DFT results

Compound & Space group & Method & Calculated VBM–CBM gap [eV] \\
\hline
Sn4Bi & P2_1/c & r²SCAN+rVV10 & 0.0 \\